Computed values

With PBE+D3(BJ), we obtain for a neutral Se vacancy (site 2 of 4) in In2SeS (P1) (32-atom cell) a mean radial shift ⟨Δr⟩ of the defect's first neighbours (negative if inward) of -0.303 Å and a largest host-atom relaxation distance of 0.394 Å.

With PBE, we obtain for Si_C (q = 0) in tetragonal SiC (silicon carbide) (I-4m2, No. 119) (32-atom supercell at -1.2% (001) epitaxial strain) a mean radial shift ⟨Δr⟩ of the defect's first neighbours (negative if inward) of 0.257 Å and a largest host-atom relaxation distance of 0.257 Å.

With r2SCAN, we obtain for V_Mg (q = 0) in cubic perovskite rubidium magnesium fluoride (40-atom simulation cell) a mean radial shift ⟨Δr⟩ of the defect's first neighbours (negative if inward) of 0.131 Å and a largest host-atom relaxation distance of 0.131 Å.

With PBE+D3(BJ), we obtain for Te_S (q = 0) (site 1 of 2) in monoclinic In3TeSeS (Cm, No. 8) (36-atom simulation cell) a mean radial shift ⟨Δr⟩ of the defect's first neighbours (negative if inward) of 0.103 Å and a largest host-atom relaxation distance of 0.136 Å.

Calculations on Zn_Mg (q = 0) (site 1 of 2) in orthorhombic Mg2Cd4ZnHgTe8 (Imm2, No. 44) (32-atom simulation cell) with PBE yield a mean radial shift ⟨Δr⟩ of the defect's first neighbours (negative if inward) of -0.098 Å and a largest host-atom relaxation distance of 0.099 Å.

Calculations on V_S (q = 0) (site 2 of 2) in trigonal Mo2S2SeTe (P3m1, No. 156) (24-atom simulation cell) with PBE+D3(BJ) yield a mean radial shift ⟨Δr⟩ of the defect's first neighbours (negative if inward) of -0.009 Å and a largest host-atom relaxation distance of 0.075 Å.

Calculations on a neutral Si-on-Ge antisite (next to 3 Si and 1 Sn) in SnSi2Ge3 (P3m1) (24-atom cell) with r2SCAN yield a mean radial shift ⟨Δr⟩ of the defect's first neighbours (negative if inward) of -0.033 Å and a largest host-atom relaxation distance of 0.041 Å.

Calculations on V_In (q = 0) (site 1 of 2) in trigonal In2AlP3 (P3m1, No. 156) (24-atom simulation cell) with PBE yield a mean radial shift ⟨Δr⟩ of the defect's first neighbours (negative if inward) of -0.233 Å and a largest host-atom relaxation distance of 0.240 Å.

Calculations on V_Si (q = 0) (site 2 of 8) in rhombohedral GeSi4 (R3m, No. 160) (40-atom simulation cell) with PBEsol yield a mean radial shift ⟨Δr⟩ of the defect's first neighbours (negative if inward) of -0.526 Å and a largest host-atom relaxation distance of 1.543 Å.

With r2SCAN, we obtain for a neutral Hf-on-Zr antisite in HfZrTi2N4 (Pmmm) (32-atom cell) a mean radial shift ⟨Δr⟩ of the defect's first neighbours (negative if inward) of -0.024 Å and a largest host-atom relaxation distance of 0.024 Å.

Calculations on a neutral Cs vacancy in cubic CsO4Cl (F-43m) (24-atom cell) with PBE yield a mean radial shift ⟨Δr⟩ of the defect's first neighbours (negative if inward) of 0.010 Å and a largest host-atom relaxation distance of 0.010 Å.

Calculations on a neutral In-on-P antisite in In2PAs (R3m) (under +3% of biaxial strain in the (0001) plane ({111} on the underlying cubic axes), 28-atom cell) with PBE yield a mean radial shift ⟨Δr⟩ of the defect's first neighbours (negative if inward) of 0.232 Å and a largest host-atom relaxation distance of 0.454 Å.

Calculations on V_F (q = 0) (next to 1 Mn and 2 Ni) in orthorhombic MnNiF4 (Cmmm, No. 65) (24-atom simulation cell) with PBEsol yield a mean radial shift ⟨Δr⟩ of the defect's first neighbours (negative if inward) of 0.004 Å and a largest host-atom relaxation distance of 0.105 Å.

With LDA, we obtain for V_Sn (q = 0) in tetragonal Mg2SnSiN4 (I-4, No. 82) (32-atom simulation cell) a mean radial shift ⟨Δr⟩ of the defect's first neighbours (negative if inward) of 0.252 Å and a largest host-atom relaxation distance of 0.252 Å.

With PBE, we obtain for a neutral Ba vacancy in cubic BaF2 (Fm-3m) (24-atom cell) a mean radial shift ⟨Δr⟩ of the defect's first neighbours (negative if inward) of 0.307 Å and a largest host-atom relaxation distance of 0.307 Å.

With PBE, we obtain for V_N (q = 0) (site 2 of 2) in δ3-molybdenum mononitride (32-atom simulation cell) a mean radial shift ⟨Δr⟩ of the defect's first neighbours (negative if inward) of 0.026 Å and a largest host-atom relaxation distance of 0.094 Å.

Calculations on V_Zn (q = 0) (site 2 of 5) in orthorhombic Zn5SSe3Te (Imm2, No. 44) (30-atom simulation cell) with r2SCAN yield a mean radial shift ⟨Δr⟩ of the defect's first neighbours (negative if inward) of -0.231 Å and a largest host-atom relaxation distance of 0.605 Å.

Calculations on a neutral O vacancy (next to 2 Ti) in tetragonal PbTiO3 (P4mm) (30-atom cell) with PBEsol yield a mean radial shift ⟨Δr⟩ of the defect's first neighbours (negative if inward) of 0.123 Å and a largest host-atom relaxation distance of 0.175 Å.

Calculations on V_Cr (q = 0) in tetragonal MgCr2O4 (magnesium chromite) (I41/amd, No. 141) (28-atom simulation cell) with r2SCAN yield a mean radial shift ⟨Δr⟩ of the defect's first neighbours (negative if inward) of 0.175 Å and a largest host-atom relaxation distance of 0.252 Å.

Calculations on V_N (q = 0) (next to 3 Ti and 3 Zr) in rhombohedral Zr2Ti2CN3 (R3m, No. 160) (32-atom simulation cell) with r2SCAN yield a mean radial shift ⟨Δr⟩ of the defect's first neighbours (negative if inward) of 0.060 Å and a largest host-atom relaxation distance of 0.098 Å.

Calculations on V_Se (q = 0) (site 2 of 2) in tetragonal Sr2SeS (P4/nmm, No. 129) (32-atom simulation cell) with PBE yield a mean radial shift ⟨Δr⟩ of the defect's first neighbours (negative if inward) of -0.005 Å and a largest host-atom relaxation distance of 0.019 Å.

Calculations on a neutral O vacancy (site 3 of 4) in NaInW2O8 (P2) (24-atom cell) with LDA yield a mean radial shift ⟨Δr⟩ of the defect's first neighbours (negative if inward) of -0.165 Å and a largest host-atom relaxation distance of 0.720 Å.

Calculations on a neutral N vacancy (next to 2 Al and 2 Ga) in Ga2AlN3 (Imm2) (30-atom cell) with PBEsol yield a mean radial shift ⟨Δr⟩ of the defect's first neighbours (negative if inward) of -0.045 Å and a largest host-atom relaxation distance of 0.100 Å.

Calculations on As_Al (q = 0) (site 2 of 2) in triclinic Ga2AlAs3 (P1, No. 1) (24-atom simulation cell) with PBE yield a mean radial shift ⟨Δr⟩ of the defect's first neighbours (negative if inward) of 0.112 Å and a largest host-atom relaxation distance of 0.153 Å.

With r2SCAN, we obtain for V_Sc (q = 0) (site 1 of 2) in rhombohedral Sc3AlN4 (R-3m, No. 166) (32-atom simulation cell) a mean radial shift ⟨Δr⟩ of the defect's first neighbours (negative if inward) of 0.111 Å and a largest host-atom relaxation distance of 0.112 Å.

With PBEsol, we obtain for V_Si (q = 0) (site 3 of 7) in triclinic GeSi7 (P1, No. 1) (32-atom simulation cell) a mean radial shift ⟨Δr⟩ of the defect's first neighbours (negative if inward) of -0.571 Å and a largest host-atom relaxation distance of 2.005 Å.

Calculations on V_La (q = 0) in trigonal KZnLaH6 (P3m1, No. 156) (54-atom simulation cell) with PBEsol yield a mean radial shift ⟨Δr⟩ of the defect's first neighbours (negative if inward) of 0.268 Å and a largest host-atom relaxation distance of 0.320 Å.

Calculations on a neutral Zr vacancy in HfZrMo4 (F-43m) (24-atom cell) with PBE yield a mean radial shift ⟨Δr⟩ of the defect's first neighbours (negative if inward) of -0.011 Å and a largest host-atom relaxation distance of 0.012 Å.

Calculations on V_Ge (q = 0) (site 5 of 5) in trigonal Ge5Si3 (P3m1, No. 156) (32-atom simulation cell) with PBE yield a mean radial shift ⟨Δr⟩ of the defect's first neighbours (negative if inward) of -0.152 Å and a largest host-atom relaxation distance of 0.343 Å.

Calculations on Nb_Al (q = 0) (next to 8 Al, 3 Nb and 1 Ta) in monoclinic TaNbAl6 (C2/m, No. 12) (24-atom simulation cell) with PBEsol yield a mean radial shift ⟨Δr⟩ of the defect's first neighbours (negative if inward) of -0.004 Å and a largest host-atom relaxation distance of 0.052 Å.

Calculations on V_Se (q = 0) in trigonal TiMoSeTe3 (P3m1, No. 156) (24-atom simulation cell) with rev-vdW-DF2 yield a mean radial shift ⟨Δr⟩ of the defect's first neighbours (negative if inward) of 0.362 Å and a largest host-atom relaxation distance of 0.899 Å.

With PBEsol, we obtain for V_Ni (q = 0) in cubic MoNiSi (F-43m, No. 216) (24-atom simulation cell) a mean radial shift ⟨Δr⟩ of the defect's first neighbours (negative if inward) of -0.237 Å and a largest host-atom relaxation distance of 0.799 Å.